Computed values

HSE06 on r²SCAN geometries gives an O atom (bonded to 2 In, 1 Ga and 1 Zn; 3.20 Å from the defect) at interstitial H (charge -1; as H on metal; nearest metals In at 1.9 Å, Zn at 1.9 Å, Zn at 2.5 Å, In at 3.2 Å and In at 3.3 Å) in a-InGaZnO4 obtained at a quenching rate of 3 K ps⁻¹ (remark: such values missed their lab check; a learned potential made the glass; usually not the lowest form at this charge; includes a lasting rearrangement of the glass) a C_Q(¹⁷O) of 1.46 MHz. ωB97X-D3(BJ) gives gaseous SnH2Br2⁻ (doublet, anion of: dibromodihydridotin) a Hirshfeld charge on Sn of 0.13 e, a Hirshfeld charge on each H atom of -0.12 e, a Hirshfeld charge on each Br atom of -0.44 e, a Hirshfeld atomic spin population of tin of 0.56, a Hirshfeld spin on each H of 0.05 and a Hirshfeld spin on each Br of 0.17.